Simulation summary

orthorhombic Cs$_2$AgSb (space group Cmcm, no. 63) by r²SCAN+rVV10 => calculated density 5.04 g/cm^3, E$_{compound}$ − E$_{competing}$ phases -19 meV per atom, cohesive energy of the solid 2.38 eV/atom
PbMnO3 (space group Pnnm) by r²SCAN => calculated density 7.61 g/cm^3, E$_{compound}$ − E$_{competing}$ phases 106 meV per atom, cohesive energy of the solid 4.58 eV/atom
orthorhombic PCl$_3$ (space group Pnma, no. 62) by r²SCAN+D4 => calculated density 2.02 g/cm^3, E$_{compound}$ − E$_{competing}$ phases -98 meV per atom
orthorhombic K$_2$NiAs$_2$ (space group Cmcm, no. 63) by GGA-PBE => calculated density 3.62 g/cm^3, E$_{compound}$ − E$_{competing}$ phases 167 meV per atom, cohesive energy of the solid 2.75 eV/atom, total DOS at the Fermi energy 0.79 per eV per atom
tetragonal KCl$_3$ (space group P4/nmm, no. 129) by r²SCAN => calculated density 1.77 g/cm^3, E$_{compound}$ − E$_{competing}$ phases 43 meV per atom, cohesive energy of the solid 2.34 eV/atom
tetragonal LiBe$_2$BO$_4$ (space group I$\bar{4}$2m, no. 121) by r²SCAN => calculated density 2.99 g/cm^3, cohesive energy of the solid 6.08 eV/atom
monoclinic CoSbSe (space group P2/m, no. 10) by r²SCAN => calculated density 7.62 g/cm^3, E$_{compound}$ − E$_{competing}$ phases 122 meV per atom, cohesive energy of the solid 3.44 eV/atom, total DOS at the Fermi energy 0.44 per eV per atom [experimental value: CoSbSe (marcasite type, Pnnm): density 7.68 g/cm³ (298 K, X-ray density)]
ScCrO3 (space group Pnma) by r²SCAN => calculated density 4.85 g/cm^3, E$_{compound}$ − E$_{competing}$ phases 22 meV per atom, cohesive energy of the solid 6.34 eV/atom
rhombohedral Ag$_3$BiS$_2$Br$_2$ (space group R$\bar{3}$m, no. 166) by r²SCAN+rVV10 => calculated density 6.94 g/cm^3, E$_{compound}$ − E$_{competing}$ phases 6 meV per atom, cohesive energy of the solid 3.03 eV/atom
CaHfO2(OH)2 (space group P21212) by r²SCAN+rVV10 => calculated density 5.57 g/cm^3, E$_{compound}$ − E$_{competing}$ phases 19 meV per atom, cohesive energy of the solid 5.83 eV/atom
Mn5Nb2O12 (space group R-3) by r²SCAN => calculated density 5.25 g/cm^3, cohesive energy of the solid 5.68 eV/atom
orthorhombic Pa$_2$Ru$_5$B$_4$ (space group Fmmm, no. 69) by r²SCAN => calculated density 11.27 g/cm^3, E$_{compound}$ − E$_{competing}$ phases 85 meV per atom, cohesive energy of the solid 6.82 eV/atom, total DOS at the Fermi energy 0.51 per eV per atom
gray Se by GGA-PBE => calculated density 4.40 g/cm^3, E$_{compound}$ − E$_{competing}$ phases 7 meV per atom, cohesive energy of the solid 2.62 eV/atom [experimental value: density 4.79 g/cm³ (α, blue, hexagonal, 293 K), cohesive energy 227.2 kJ/mol (sublimation enthalpy at 298 K)]
Ta2Ni (space group I4/mmm), no spin by GGA-PBE => calculated density 14.78 g/cm^3, cohesive energy of the solid 7.12 eV/atom, total DOS at the Fermi energy 1.08 per eV per atom
CeB4 (space group P4/mbm) by r²SCAN => calculated density 5.80 g/cm^3, E$_{compound}$ − E$_{competing}$ phases -92 meV per atom, cohesive energy of the solid 6.41 eV/atom, total DOS at the Fermi energy 0.56 per eV per atom [experimental value: density 5.74 g/cm³ (tetragonal, pycnometry)]
tetragonal Mn$_2$Ir$_2$Al (space group I4/mmm, no. 139) by r²SCAN => calculated density 12.46 g/cm^3, cohesive energy of the solid 5.50 eV/atom, total DOS at the Fermi energy 0.24 per eV per atom
tetragonal BaCu$_2$O$_2$ (space group I4$_1$/amd, no. 141) by r²SCAN => calculated density 5.98 g/cm^3, E$_{compound}$ − E$_{competing}$ phases -4 meV per atom, cohesive energy of the solid 4.60 eV/atom
Mg2Ru5Sn3 (space group R-3m) by r²SCAN => calculated density 9.62 g/cm^3, E$_{compound}$ − E$_{competing}$ phases 11 meV per atom, cohesive energy of the solid 4.62 eV/atom, total DOS at the Fermi energy 0.85 per eV per atom
monoclinic CuHgInI$_6$ (space group Cc, no. 9) by r²SCAN+rVV10 => calculated density 4.84 g/cm^3, cohesive energy of the solid 2.19 eV/atom
trigonal KLi$_2$CuMo$_2$O$_8$ (space group P$\bar{3}$, no. 147) by r²SCAN => calculated density 4.02 g/cm^3, E$_{compound}$ − E$_{competing}$ phases 52 meV per atom, cohesive energy of the solid 5.04 eV/atom
hexagonal NpCoB$_4$ (space group P6/mmm, no. 191) by r²SCAN => calculated density 10.23 g/cm^3, E$_{compound}$ − E$_{competing}$ phases 230 meV per atom, cohesive energy of the solid 5.95 eV/atom, total DOS at the Fermi energy 0.47 per eV per atom
monoclinic Tl$_3$CrO$_4$ (space group P2$_1$, no. 4) by r²SCAN+U => calculated density 7.17 g/cm^3, E$_{compound}$ − E$_{competing}$ phases 11 meV per atom
cubic Cs$_2$TlCuF$_6$ (space group Fm$\bar{3}$m, no. 225) by r²SCAN+rVV10 => calculated density 6.03 g/cm^3, E$_{compound}$ − E$_{competing}$ phases 23 meV per atom, cohesive energy of the solid 3.76 eV/atom
rhombohedral NiCo$_2$SbO$_6$ (space group R3, no. 146) by r²SCAN => calculated density 6.44 g/cm^3, E$_{compound}$ − E$_{competing}$ phases 66 meV per atom, cohesive energy of the solid 4.71 eV/atom
ScRh3B (space group P4/m) by r²SCAN => calculated density 8.76 g/cm^3, E$_{compound}$ − E$_{competing}$ phases 74 meV per atom, cohesive energy of the solid 6.04 eV/atom, total DOS at the Fermi energy 0.47 per eV per atom
β-SrAl$_2$O$_4$ (space group P6$_3$22, no. 182) by GGA-PBE => calculated density 3.39 g/cm^3, E$_{compound}$ − E$_{competing}$ phases 46 meV per atom, cohesive energy of the solid 5.99 eV/atom
tetragonal CuPdO$_2$ (space group I4$_1$/amd, no. 141) by r²SCAN => calculated density 7.20 g/cm^3, E$_{compound}$ − E$_{competing}$ phases 29 meV per atom, cohesive energy of the solid 4.10 eV/atom, total DOS at the Fermi energy 0.20 per eV per atom
monoclinic Cs$_2$BaSrI$_6$ (space group P2$_1$/c, no. 14) by r²SCAN+rVV10 => calculated density 4.13 g/cm^3, E$_{compound}$ − E$_{competing}$ phases 38 meV per atom, cohesive energy of the solid 3.36 eV/atom
orthorhombic Na$_2$O$_2$ (space group Pnma, no. 62) by r²SCAN => calculated density 2.66 g/cm^3, E$_{compound}$ − E$_{competing}$ phases -81 meV per atom, cohesive energy of the solid 3.15 eV/atom [experimental value: Na2O2 (P-62m): density 2.55 g/cm³ (293 K)]
cubic KCuNiF$_6$ (space group F$\bar{4}$3m, no. 216) by r²SCAN+U => calculated density 3.93 g/cm^3
KNaSiO3 (space group P31m) by r²SCAN => calculated density 2.53 g/cm^3, E$_{compound}$ − E$_{competing}$ phases 110 meV per atom, cohesive energy of the solid 4.95 eV/atom
Mg2MnRuGe2 (space group P4/nmm) by r²SCAN => calculated density 5.53 g/cm^3, E$_{compound}$ − E$_{competing}$ phases 1 meV per atom, cohesive energy of the solid 3.78 eV/atom, total DOS at the Fermi energy 0.27 per eV per atom